First-principles data

Formula & Symmetry & Theory & Result \\
\hline
YFe2AsN & Cmcm & r²SCAN with spin–orbit coupling & Fe orbital moment for magnetization along the b axis 0.060 μ_B; Fe orbital moment for magnetization along the a axis 0.057 μ_B \\
double perovskite Ba$_2$MnMoO$_6$ & - & r²SCAN with spin–orbit coupling & Mn orbital moment for magnetization along [1 1 −1] 0.005 μ_B; Mn orbital moment for magnetization along [1 −1 0] 0.005 μ_B \\
NbCoRuZn & F-43m & r²SCAN with spin–orbit coupling & orbital moment μ$_L$ of Co for spins parallel to the c axis 0.041 μ_B; Co orbital moment for magnetization along the a axis 0.039 μ_B; Ru orbital moment for magnetization along the a axis 0.008 μ_B \\
CsGd(SeO4)2 & P-3 & r²SCAN with spin–orbit coupling & orbital moment μ$_L$ of Gd for spins parallel to the c axis 0.016 μ_B; Gd orbital moment for magnetization along the a axis 0.016 μ_B \\